[r²SCAN + SOC] monoclinic Cu₂Ga₂TeS₃ (space group C2, No. 5), positive charge carriers (holes) (remark: The undoped crystal's own electrons and holes change the coefficient by 10 μV/K or more up to 10¹⁸ per cm³ at 900 K, and the second set's often at heavier doping and lower temperature too. Those values hang on the gap, and on giving electrons and holes the same relaxation time. r2SCAN usually makes a gap too narrow. HSE06 gives these bands a gap of 1.74 eV): (PF/τ)_max (300 K) = 15 ×10¹⁰ W/(m K² s), (PF/τ)_max (600 K) = 42 ×10¹⁰ W/(m K² s), (PF/τ)_max (900 K) = 60 ×10¹⁰ W/(m K² s)
[HSE06 + SOC] orthorhombic NbSbO₄ (space group Pnna, No. 52), electrons in the conduction band: thermopower S with 1e+18 carriers/cm³ at 600 K = -710 μV/K, thermopower S with 1e+19 carriers/cm³ at 600 K = -511 μV/K, thermopower S with 1e+20 carriers/cm³ at 600 K = -315 μV/K, thermopower S with 1e+21 carriers/cm³ at 600 K = -137 μV/K